Q: What does HSE06+D3 give for O1-nickel(IV) oxide (+3% shear deformation between [11-20] and [0001])?
A: The mean distance to the nearest neighbour is 1.846 Å, the shortest distance from O to its first shell of neighbours is 1.846 Å and the longest distance from O to its first shell of neighbours is 1.847 Å.

Task: estimate the DFT-r2SCAN result for InAl4PAs4 [R3m] (+3% biaxial strain in the (0001) plane, other dimensions held).
Answer: mean distance to the nearest neighbour 2.477 Å, shortest distance from Al to its first shell of neighbours 2.393 Å and longest distance from Al to its first shell of neighbours 2.529 Å

Task: estimate the DFT-PBEsol result for NbAg3O4 [Imm2] (lattice parameters set to In3NbO4 values).
Answer: mean distance to the nearest neighbour 2.019 Å and mean distance from the Ag site to its first shell of neighbours 2.382 Å

Q: What does DFT-r2SCAN give for Sc2MgSiN4 [I-42m] (lattice parameters set to MgGa2SiN4 values)?
A: The mean distance to the nearest neighbour is 1.822 Å and the mean distance from the Sc site to its 4 nearest neighbours is 1.999 Å.

Q: What does DFT-r2SCAN give for Pt5Mg [Cmmm] (+1.5% axial strain along [100] at fixed cross-section)?
A: The mean distance to the nearest neighbour is 2.755 Å, the shortest distance from Pt to its first shell of neighbours is 2.733 Å and the longest distance from Pt to its first shell of neighbours is 2.906 Å.

Q: What does DFT-r2SCAN give for ordered RuNiGe0.5Si0.5 [P4mm] (lattice parameters set to Pt2Ni2GeSi values)?
A: The mean distance to the nearest neighbour is 2.374 Å and the mean distance from the Ru site to its 13 nearest neighbours is 2.808 Å.

Q: What does DFT-r2SCAN give for Li2SiSe3 [Cc] (lattice parameters set to Li2SiS3 values)?
A: The mean distance to the nearest neighbour is 2.264 Å and the mean distance from the Se site to its first shell of neighbours is 2.243 Å.

Q: What does DFT-PBEsol give for Mn2CdZnO4 [I-42m] (on the lattice of Mg2CdZnO4)?
A: The mean distance to the nearest neighbour is 1.989 Å and the mean distance from the Mn site to its 4 nearest neighbours is 1.999 Å.